Calculated properties

| formula | space group | case | method | remark | result | lab value |
|---|---|---|---|---|---|---|
| orthorhombic ZnSiN₂ | - | - | r²SCAN+rVV10 | - | theoretical least direct gap 4.16 eV | - |
| orthorhombic CuAlSeS | I2₁2₁2₁, no. 24 | - | r²SCAN+rVV10 | - | theoretical band gap 1.83 eV | - |
| CaCuSi2 | Cmcm | - | time-dependent r²SCAN | - | main peak of electron energy loss by TDDFT 16.0 eV | - |
| Cs5Bi2 | Ibam | - | r2SCAN meta-GGA | - | energy of formation -0.47 eV per atom | - |
| orthorhombic MoCoB₂ | Pnma, no. 62 | - | DFT (PBEsol) | - | energy of formation -0.47 eV per atom | - |
| Ag2Ga2SeS3 | C2 | - | a model fitted to full electron-phonon transport (PBEsol, on bands fitted to HSE06's, with spin-orbit coupling) | not converged | best power factor with holes, as a mean over directions, by a model fitted to full matrix elements 7.0 μW/(cm K²) | - |
| (100) cubic Zr₂RhCu surface | Fm-3m, no. 225 | - | r²SCAN+rVV10 | - | surface energy 2.23 J/m² | - |
| hexagonal In₄Se₃S | P6₃mc, no. 186 | - | r2SCAN meta-GGA | - | shear modulus 12 GPa; Young's modulus 30 GPa | - |
| (010) orthorhombic Y₅Al₂O₂ surface | Imma, no. 74 | - | r2SCAN meta-GGA | - | work function 2.74 eV | - |
| tetragonal Y₂SiSe | I4₁/amd, no. 141 | - | r2SCAN meta-GGA | without scattering by electrons; metallic, and in good metals electrons carry most of the heat; the lattice part leaves out scattering by electrons, so may be too high | lattice thermal conductivity along a at 300 K by the Boltzmann equation in r2SCAN 22.58 W/(m K); lattice thermal conductivity along b at 300 K by the Boltzmann equation in r2SCAN 22.58 W/(m K); lattice thermal conductivity along c at 300 K by the Boltzmann equation in r2SCAN 19.52 W/(m K); mean lattice thermal conductivity with one isotope of each element at 300 K by the Boltzmann equation in r2SCAN 22.46 W/(m K); lattice thermal conductivity in its best direction at 300 K by the Boltzmann equation in r2SCAN 22.58 W/(m K) | - |
| body-centered orthorhombic BeH₂ | - | - | r2SCAN meta-GGA | - | lattice thermal conductivity in its best direction at 300 K by the Boltzmann equation in r2SCAN 18.28 W/(m K) | - |
| Heusler Ni₂TaGa | - | - | r2SCAN meta-GGA | - | energy of formation -0.37 eV per atom | - |
| tetragonal ScAu₂ | I4/mmm, no. 139 | - | r2SCAN meta-GGA | - | width of the hyperbolic range of photon energy 0.00 eV; chroma C* 6; lightness L* 78; redness a* -5; yellowness b* 4; least plasma energy over polarisations 4.17 eV | - |
| maximum microcline (KAlSi₃O₈) | - | - | HSE06 hybrid DFT | - | energy of formation -2.94 eV per atom | formation enthalpy = -3971 kJ/mol (maximum microcline, 298 K) |
| orthorhombic CuInTeS | I2₁2₁2₁, no. 24 | - | r2SCAN meta-GGA | - | theoretical band gap 0.20 eV | - |
| cubic Ca₄Al₆O₁₂Te | I-43m, no. 217 | temperature: 300 | Boltzmann equation in PBEsol | - | ratio of the best direction's lattice thermal conductivity to the worst's at 300 K by the Boltzmann equation in PBEsol 1.00; mean width of the phonons, as a share of their frequency, at 300 K by the Boltzmann equation in PBEsol 2.98 % | - |
| YGaN2 | Pmc21 | - | HSE06 hybrid DFT | - | lattice thermal conductivity along a at 300 K by the Boltzmann equation in HSE06 19.45 W/(m K); lattice thermal conductivity along b at 300 K by the Boltzmann equation in HSE06 12.06 W/(m K); lattice thermal conductivity along c at 300 K by the Boltzmann equation in HSE06 20.74 W/(m K); free path beyond which half of the heat is carried at 300 K by the Boltzmann equation in HSE06 45.1 nm; mean lattice thermal conductivity with one isotope of each element at 300 K by the Boltzmann equation in HSE06 17.55 W/(m K); share of the heat-carrying phonons' scattering that is by four-phonon collisions at 300 K by the Boltzmann equation in HSE06 6.0 % | - |
| Bi2NiMnO6 | C2/c | - | r²SCAN+U | - | free path beyond which half of the heat is carried at 300 K by the Boltzmann equation in r2SCAN+U 22.3 nm; share of the heat-carrying phonons' scattering that is by four-phonon collisions at 300 K by the Boltzmann equation in r2SCAN+U 14.7 % | - |
| tetragonal TlLaTiO₄ | P4/nmm, no. 129 | - | r²SCAN+rVV10 | - | net moment 0.00 μB per atom | - |
| Mg3SeS2 | P-3m1 | - | HSE06 hybrid DFT | - | theoretical least direct gap 3.83 eV | - |
| Ba3V4O13 | C2/c | - | r²SCANh, of the electrons alone, at long wavelengths | - | birefringence 0.048; refractive index 1.790 | - |
| α-Si3N4 | P31c | (21-30) surface | r2SCAN meta-GGA | may be polar | surface energy 2.97 J/m² | Si3N4 (phase not stated): mean surface energy = 1.8 J/m² (clean powder) |
| monoclinic PrSeBr | P2₁/c, no. 14 | - | a photodiode's simulation (drift-diffusion, with HSE06's gap and AMSET on r²SCAN's bands) | - | photodiode bandwidth 0.76 GHz; bandwidth-efficiency product 0.76 GHz; saturation current density 56.4 A/cm²; quantum efficiency at 355 nm 100 % | - |
| hexagonal AgZn₃ | P-6m2, no. 187 | - | G₀W₀@r²SCAN | - | lifetime of electrons at 2 eV by G0W0 24.4 fs; inelastic mean free path of electrons at 2 eV by G0W0 30.5 nm; inelastic mean free path of electrons at 5 eV by G0W0 6.0 nm; lifetime of holes at 2 eV by G0W0 13.8 fs; inelastic mean free path of holes at 2 eV by G0W0 17.1 nm | - |
| orthorhombic Ba₂Bi₃ | Immm, no. 71 | - | r2SCAN meta-GGA | - | net moment 0.00 μB per atom | - |
| Cd2SnGeP4 | I-4 | - | r2SCAN meta-GGA | - | volume 24.0 Å³ per atom | - |
| monoclinic NiTeO₄ | P2₁/c, no. 14 | temperature: 300, mass of: Te, mass: 51.0 | Boltzmann equation in r²SCAN, with Te's mass set to 51 | without scattering by spins | mean lattice thermal conductivity at 300 K by the Boltzmann equation in r2SCAN, with one element's mass changed 18.70 W/(m K); lattice thermal conductivity in its best direction at 300 K by the Boltzmann equation in r2SCAN, with one element's mass changed 24.76 W/(m K); lattice thermal conductivity in its worst direction at 300 K by the Boltzmann equation in r2SCAN, with one element's mass changed 15.51 W/(m K); ratio of the best direction's lattice thermal conductivity to the worst's at 300 K by the Boltzmann equation in r2SCAN, with one element's mass changed 1.60; mean lattice thermal conductivity with one isotope of each element at 300 K by the Boltzmann equation in r2SCAN, with one element's mass changed 19.08 W/(m K); lattice thermal conductivity along a at 300 K by the Boltzmann equation in r2SCAN, with one element's mass changed 16.42 W/(m K) | - |
| Hf2TiO6 | Pbcn | (210) surface | r²SCAN+rVV10 | perhaps lowered by a distortion | surface energy 1.65 J/m² | - |
| hexagonal Nd₂Ni₂Cl | P6₃/mmc, no. 194 | - | r2SCAN meta-GGA | 4f moments left out; the magnetic order is undecided | net moment 0.00 μB per atom | - |
| orthorhombic AgCrSnSe₂S₂ | Imm2, no. 44 | - | r2SCAN meta-GGA | - | largest atomic moment 2.81 μB; magnetisation 0.00 T; lead of parallel spins over the best other order -15 meV per magnetic atom | - |
| tetragonal Mg₅TeSe₄ | I-4m2, no. 119 | - | r²SCAN+rVV10 | - | shear modulus 16 GPa; Young's modulus 43 GPa | - |
| monoclinic NaSb | P2₁/c, no. 14 | - | HSEsol | - | theoretical least direct gap 1.11 eV; density 4.14 g/cm³ | band gap = 0.82 eV, density = 4.03 g/cm³ (monoclinic, calculated density) |